Calculated properties

[r²SCAN] Cu2InBS4 in I-4, No. 82, neutral vacant In site (VIn), In-rich (remark: ends as Cu on In's site beside a vacancy of Cu): formation energy = 2.0 eV
[r²SCAN] BaHfSi3O9 in P-6c2, No. 188, neutral vacant Si site (VSi), Si-rich: formation energy = 13.3 eV
[r²SCAN] Ca2AuN in Cmcm, neutral Ca vacancy, site 4c at 0 0.28 0.25, Ca-rich (remark: ends as Au on Ca's site beside a vacancy of Au): formation energy = 3.3 eV
[r²SCAN] LaNi5Sn in P6_3/mmc, No. 194, neutral vacant La site (VLa), site 2c at 1/3 2/3 0.25, La-rich (remark: ends as Ni on La's site, 4.9 Å from a vacancy of Ni): formation energy = 3.2 eV
[r²SCAN] Ca2MgO3 in P-3m1, No. 164, neutral vacant Mg site (VMg), Mg-rich (remark: ends as Ca on Mg's site beside a vacancy of Ca): formation energy = 8.0 eV
[r²SCAN] Bi2(SeO3)2(SeO4) in C2/c, neutral Se vacancy, site 8f at 0.13 0.43 0.47, Se-rich: formation energy = 3.8 eV
[r²SCAN] NiTi3S6 in R-3, No. 148, neutral vacant Ti site (VTi), site 3b at 0 0 0.5, Ti-rich (remark: ends as Ni on Ti's site, 4.4 Å from a vacancy of Ni): formation energy = 3.9 eV
[r²SCAN] Y4RhAl in F-43m, No. 216, neutral vacant Al site (VAl), Al-rich (remark: ends as Rh on Al's site, 4.9 Å from a vacancy of Rh): formation energy = 2.1 eV
[r²SCAN] LiZn(CO3)(OH) in Pmn2_1, No. 31, neutral vacant Zn site (VZn), Zn-rich (remark: ends as Li on Zn's site, 4.8 Å from a vacancy of Li): formation energy = 6.4 eV
[r²SCAN] CoTi2S4 in C2/m, No. 12, neutral vacant Ti site (VTi), Ti-rich (remark: ends as Co on Ti's site, 4.5 Å from a vacancy of Co): formation energy = 3.5 eV
[r²SCAN] Mg2RhPd in Fm-3m, No. 225, neutral vacant Pd site (VPd), Pd-rich (remark: ends as Rh on Pd's site beside a vacancy of Rh): formation energy = 1.6 eV
[r²SCAN] CrV2S4 in C2/m, neutral V vacancy, V-rich (remark: ends as Cr on V's site beside a vacancy of Cr): formation energy = 2.9 eV
[r²SCAN] CaSn2O5 in P-1, No. 2, neutral vacant Sn site (VSn), site 2i at 0.37 0.74 0.76, Sn-rich: formation energy = 8.8 eV
[r²SCAN] Co3Ge2 in R-3m, No. 166, neutral vacant Ge site (VGe), site 6c at 0 0 0.12, Ge-rich (remark: ends as Co on Ge's site, 4.3 Å from a vacancy of Co): formation energy = 2.0 eV
[r²SCAN] La2ZnRhO6 in P21/c, neutral Rh vacancy, Rh-rich (remark: ends as Zn on Rh's site beside a vacancy of Zn): formation energy = 3.9 eV
[r²SCAN] Mg6Ir2Pd in P-3m1, No. 164, neutral vacant Ir site (VIr), Ir-rich (remark: ends as Pd on Ir's site beside a vacancy of Pd): formation energy = 0.7 eV